Simulation summary

BaPbHf2O6 in Pmm2, orthorhombic, +0.8% uniaxial strain parallel to [001] by MACE-MPA-0+D3(BJ) (machine-learned potential) -> energy relative to the unstrained structure 0.659 meV atom⁻¹, axial stress under uniaxial loading (tensile positive) 1.774 GPa
LaAgTa2O7 in I-4m2, tetragonal, -1% uniaxial strain parallel to [110] by PET-OMat-S (machine-learned potential) -> energy relative to the unstrained structure 0.673 meV atom⁻¹, axial stress under uniaxial loading (tensile positive) -1.440 GPa
Sn2TiTaO6 in Pmm2, orthorhombic, +2% biaxial (001) strain at constant perpendicular cell length by SevenNet-l3i5 (machine-learned potential) -> energy relative to the unstrained structure 9.806 meV atom⁻¹, mean in-plane stress σ_∥ (positive = tensile) 5.525 GPa
Ge5Si3 in P3m1, trigonal, -3.6% uniaxial strain parallel to [0001] by DFT-PBE -> energy relative to the unstrained structure 14.33 meV atom⁻¹, axial stress under uniaxial loading (tensile positive) -5.623 GPa
TaW6 in C2/m, monoclinic, -3.6% (001) biaxial strain by EAM (force field) -> energy relative to the unstrained structure 68.65 meV atom⁻¹, mean in-plane stress σ_∥ (positive = tensile) -19.10 GPa
Sn2PtS5Se in P3m1, trigonal, -0.5% uniaxial strain parallel to [0001] by r²SCAN+rVV10 (remark: doubtful: it includes the strain energy of another functional's geometry) -> energy relative to the unstrained structure 1.078 meV atom⁻¹
BaCaTi2O6 in Imm2, orthorhombic, +2% biaxial (100) strain at constant perpendicular cell length by CHGNet 0.3.0 (machine-learned potential) -> energy relative to the unstrained structure 8.185 meV atom⁻¹, mean in-plane stress σ_∥ (positive = tensile) 4.797 GPa
CoMnV2O7 in C2, -3% uniaxial strain along [010] by MACE-MPA-0 (machine-learned potential) -> energy relative to the unstrained structure 2.744 meV atom⁻¹, axial stress under uniaxial loading (tensile positive) -2.144 GPa
beta′-NbRu, -1.2% uniaxial strain parallel to [110] by DFT-PBEsol (remark: doubtful) -> energy relative to the unstrained structure 1.248 meV atom⁻¹
SnPtSe4, two-dimensional structure, uniaxial strain of -1.2% in the sheet plane, transverse to the shortest primitive vector by PET-OMAD-S+D3(BJ) (machine-learned potential) -> energy relative to the unstrained structure 1.080 meV atom⁻¹, in-plane uniaxial stress (+ tensile, − compressive) -0.722 N/m
cubic Li2S, +3.6% (110) biaxial strain by DFT-r2SCAN -> energy relative to the unstrained structure 10.89 meV atom⁻¹, mean in-plane stress σ_∥ (positive = tensile) 3.099 GPa
KNbO3 in P4mm, tetragonal, +2.25% (001) biaxial strain by MACE-MPA-0 (machine-learned potential) -> energy relative to the unstrained structure 12.03 meV atom⁻¹, mean in-plane stress σ_∥ (positive = tensile) 6.258 GPa
Li2TaNbO6 in R-3, rhombohedral, -1% (10-10) biaxial strain by DFT-PBE -> energy relative to the unstrained structure 2.350 meV atom⁻¹, mean in-plane stress σ_∥ (positive = tensile) -3.210 GPa
HfTe2, two-dimensional structure, biaxial strain ε_∥ = +2% by PW91 -> energy relative to the unstrained structure 5.659 meV atom⁻¹, average in-plane stress (tensile positive) 1.110 N/m
α-CsSnI3, -1.6% uniaxial strain parallel to [001] by DFT-PBEsol -> energy relative to the unstrained structure 1.836 meV atom⁻¹, axial stress under uniaxial loading (tensile positive) -0.708 GPa
In4TeSe2S in R3m, rhombohedral, -1.5% (0001) biaxial strain by MACE-MPA-0+D3(BJ) (machine-learned potential) -> energy relative to the unstrained structure 3.109 meV atom⁻¹, mean in-plane stress σ_∥ (positive = tensile) -1.132 GPa